First-principles data

crystal  symmetry  case  functional  remark  result
Ru₉Zn₇Sb₈  Fm3̄m  r2SCAN structure  r²SCAN  -  ⟨vF⟩ 3.21 ×10⁵ m/s
Ti₂InN MAX phase  -  r2SCAN structure  r2SCAN + spin-orbit coupling + Boltzmann transport with a constant mean free path  the same calculation in r2SCAN missed its lab check  Hall carrier concentration nH at 295 K (from the magnitude of the mean RH) 1.94 ×10²² cm⁻³; Hall mobility per nm of mean free path at 295 K 1.89 cm2/V·s
polar orthorhombic (Pca21) Hf0.5Zr0.5O2 with Ce on 6.25% of the cation sites  -  (111) film at -3% biaxial strain, one quasi-random Hf15Zr15Ce2O64 cell, uniform polarization reversal with the polar and spacer layers swapping roles  r2SCAN+rVV10  not checked against measurements  switching barrier Eb 19.6 meV per formula unit; energy of the switched state referenced to the as-built state, dopants staying on the same sites -1.6 meV per formula unit; half of the polarisation reversal 2P_s along the c-axis 54.7 μC/cm2; spontaneous polarisation normal to the film surface, Ps,⊥ 33.1 μC/cm2
near-interface Ga dangling bond with three N back-bonds at SiO₂ on both polar faces of GaN  -  0.7 Å into the GaN from interface 1, the Ga face, (0001), of GaN against SiO2, total charge 0, reaction: Ga• + H2 → Ga-H + H  r2SCAN + harmonic transition-state theory  one path at one site in one model; the released atom ends up bonded, not free; the reactants have a lower arrangement; only H's modes are counted; no tunnelling; not checked against measurements  kf,H/kf,D at 125 °C 4.6; kf,H/kf,D at 400 °C 2.8
cubic strontium titanium oxide  Pm3̄m  Sn incorporated on the Sr sublattice  HSE06  a further charge may be stable  most positive stable charge 2 e; lowest stable charge state 0.00 e
gaseous AuMe(C2H4)  -  name: (ethylene)(methyl)gold  ωB97M-V without VV10//ωB97X-D3(BJ)  -  permanent electric dipole moment 3.47 D
the gas-phase dissociation Ta(O)Me2 → TaMe2 + O  -  -  ωB97M-V//ωB97X-D3(BJ)  not checked against measurements  BDE at 0 K 8.13 eV
a-HfO₂/a-SiO₂ between TiN(001) electrodes with 1.7 extra O atoms per nm²  -  N atom (bonded to 6 Ti at 2.00 to 2.21 Å; bonded to the added Ti; in the electrode's outer plane against the amorphous HfO2) at Ti on Hf's site (2.1 Å into the amorphous HfO2 from the electrode's outer plane) in a stack  r²SCAN  one small model of the interface; includes a wider rearrangement of the stack  q_Bader(N) in the ground state -1.81 e